DFT results

Pt at an interstitial site in diamond-cubic germanium in Fd-3m, no. 227 (neutral, 1e20 defects/cm³, 300 K, relaxation-time approximation) was studied in r2SCAN + T-matrix and Boltzmann transport (remark: this method missed its lab check), where its phonon frequency f_50 at 50% of the accumulated κph equals 1.3 THz and its MFP at the 50% point of the phonon thermal conductivity accumulation function equals 330 nm.
A complex of Ga incorporated on the Al sublattice and an Al vacancy in wurtzite aluminum nitride (charge -1, spin 1, about C1 symmetry, nucleus: Al with 4 N at 1.86 to 1.89 Å, 3.8 Å from the atom with the most spin, mean of 2 alike) was studied in PBEsol on HSE06 geometries (remark: the isotropic part lacks core polarization), where its ²⁷Al Fermi contact coupling A_iso equals -10.9 MHz and its axial part b of the aluminum-27 hyperfine interaction (A∥ = A_iso + 2b) equals 0.55 MHz.
The band of the Hf-O stretch of OH bonded to two Hf (one mode per cell) at the reacting site after the step O-H* + HfCl4 → O-HfCl3* + HCl on amorphous HfO2 surface carrying 6.7 × 10¹⁴ OH/cm² (1.2 nm² cell) was studied in r2SCAN+rVV10 (remark: such values missed their lab check in r2SCAN+rVV10; one small patch, and a learned potential made the glass; the product may have lower forms; less sure, as it couples to atoms that were held), where its harmonic vibrational frequency equals 541 cm-1 and its harmonic vibrational frequency upon H-to-D isotopic substitution equals 503 cm-1.
Within r2SCAN, an In atom (bonded to 6 O; 3.57 Å from the defect) at an O vacancy (charge +2; the missing O was bonded to 2 Ga and 2 Zn; nearest metals Ga at 2.1 Å, Zn at 2.2 Å, Zn at 2.3 Å, Ga at 2.4 Å and In at 3.4 Å) in amorphous InGaZnO4 (cooled at 3 K/ps) (remark: such values missed their lab check, which had only other elements; a learned potential made the glass; the sign means little, as η is near 1) is found to have an indium-115 quadrupolar coupling C_Q of 258 MHz and a ηQ of 0.92.
Within r2SCAN ΔSCF, a Zn atom (neighbours O at 1.97, 2.03, 2.03, 2.12 and 2.31 Å; nearest metal Zn at 2.99 Å; 2.79 Å from the defect) at an O vacancy (charge +2; the missing O was bonded to 4 In; nearest metals In at 2.3 Å, In at 2.4 Å, In at 2.4 Å, Zn at 2.8 Å and In at 3.3 Å) in amorphous indium gallium zinc oxide with an atomic ratio of In:Ga:Zn = 1:1:2 (remark: not checked against measurements; a learned potential made the glass; includes a lasting rearrangement of the glass; without the cell's charged background, about 0.2 eV higher per unit of positive charge) is found to have a Zn 2p core-level binding energy shift relative to the Zn average in the defect-free film of 0.30 eV.
Within r2SCAN-D4//ωB97X-D3(BJ), the pre-reaction complex of the gas-phase protolysis YCl3 + N2H4 → Y(NH2NH)Cl2 + HCl (singlet) (remark: not checked against measurements) is found to have a ΔH(298 K) relative to separated reactants of -153.6 kJ mol⁻¹.
a single Al adatom on Ag(100) was studied in r2SCAN+rVV10 (remark: this method missed its lab check on barriers), where its ΔE_hop, easy direction equals 0.586 eV and its energy barrier for the exchange mechanism with a surface atom equals 0.448 eV.
cation–anion codoped Pca2₁ ZrO2 (Al on 3.12% of cation sites, H on 1.56% of anion sites) (stress-free, one quasi-random Zr31AlO63H cell) was studied in PBEsol (remark: not checked against measurements), where its polycrystalline bulk modulus in the Hill approximation equals 201 GPa and its GH equals 100 GPa.
Within r2SCAN+rVV10, one He atom in amorphous WO3 network (at one cell's lowest site, centred 3.6 Å from the nearest atom of the undisturbed glass, closest contact He to O 3.58 Å) (remark: not checked against measurements; a learned potential made the glass; bonds of the glass change; its cells are open ones, with large voids; counted from a lower form of the glass) is found to have a dissolution energy (referenced to the free gas, negative if favorable) of -0.01 eV and a ZPE correction to the solution energy of 0.01 eV.
The reaction Si-O + HCl → Si-Cl + H-O of one molecule with one Si-O bond in borosilicate glass with an atomic ratio B:Si = 4:15 (modeled as Si30B8O72) (at one 1.62 Å bond picked as typical, with the attacked Si bonded to 4 O, and the leaving O to 2 Si at an angle of 130° to the bond) was studied in r2SCAN on r2SCAN+rVV10 geometries (remark: not checked against measurements; the glass is a bond-switching model), where its insertion energy of the intact molecule from the gas phase to a site beside the bond in the empty glass equals 0.92 eV.
Within HSE06, a complex of Ca incorporated on the Zr sublattice and Ti incorporated on the Zr sublattice in monoclinic zirconia in P2_1/c, no. 14 (in its lowest form at each charge) (remark: the pair may not be bound; the supercell may bias an open shell's anisotropy; not checked against measurements) is found to have a Fermi level above EV at which the stable charge state changes between -2 and -3, for a hydrostatic volume change of -1.5% of 4.422 eV, a Fermi level above EV at which the stable charge state changes between -2 and -3, for a hydrostatic volume change of +1.5% of 4.307 eV, a defect level E(-2/-3) − Ev, (001) biaxial strain of -2% of 4.652 eV, a defect level E(-2/-3) − Ev, (001) biaxial strain of +2% of 4.137 eV, a defect level E(-2/-3) − Ev, uniaxially stressed along [100] to -1% strain of 4.413 eV and a defect level E(-2/-3) − Ev, uniaxially stressed along [100] to +1% strain of 4.301 eV.
A C atom (in C4H10AlO4; bonded to 2 O and 2 C) of the adsorbed product of the step O-AlMe(OiPr)* + O3 → O-AlMe(OCMe2-OOOH)* (earlier: AlMe2(OiPr) monomer binds at O-H and loses Me as CH4) on hydroxylated α-Al2O3 (0001) facet with bridge-bonded OH at a surface concentration of 15.3/nm² (coverage 0.73 per nm²) was studied in HSE06 ΔSCF on r2SCAN+rVV10 geometries (remark: not checked against measurements; the product may have lower forms), where its C 1s CLS (zero at C attached to H, O and 2 C in gas-phase Me2AlOiPr) equals 0.09 eV.
Within HSE06, a complex of O incorporated on the C sublattice and a C vacancy in 4H-silicon carbide (on the hexagonal site of C and the quasi-cubic site of C, net spin 0 μB at charge 0 and 1 μB at charge -1, in a metastable form at charge 0) (remark: such barriers missed their lab check, and real ones can be far lower) is found to have a classical barrier to electron trapping by the defect in charge state 0, from configuration-coordinate curves of 0.02 eV and a Marcus barrier for electron capture in charge state 0 of 0.02 eV.
Co on C's site in C in Fd-3m (charge 0, spin 1/2, about C2v symmetry, nucleus: C with 4 C at 1.51 to 1.55 Å, 2.62 Å from the atom with the most spin, mean of 4 alike) was studied in DD-PBE0 on HSE06 geometries, where its ¹³C Fermi contact term a equals 10.3 MHz, its dipolar ¹³C hyperfine coupling constant T (A∥ = a_iso + 2T) equals 1.60 MHz and its N↑ − N↓ in the atom's Voronoi cell equals 0.012 electrons.
Within rev-vdW-DF2//r2SCAN+rVV10, CH4 adsorbed on As-S dimer-terminated GaAs(100)-(2×2) (coverage 0.78 per nm², intact) (remark: not checked against measurements) is found to have an electronic adsorption energy ΔE_ads, exothermic negative of -0.17 eV.
Within r2SCAN, an O atom (bonded to 4 Zn; to 1 In and 3 Zn without the defect; 2.17 Å from the defect) at an O vacancy (charge +2; the missing O was bonded to 1 In and 3 Zn; nearest metals Zn at 1.9 Å, Zn at 2.1 Å, In at 2.5 Å, Zn at 2.6 Å and Zn at 3.1 Å) in amorphous In-Ga-Zn oxide (In:Ga:Zn = 2:1:3) (remark: not checked against measurements; a learned potential made the glass; without the cell's charged background, about 0.2 eV higher per unit of positive charge; with the core hole its sign may differ) is found to have a ΔEB(O 1s, initial state) with respect to the pristine-film O average of -0.61 eV and an initial-state ΔBE(O 1s) vs. the same atom without the defect of 0.12 eV.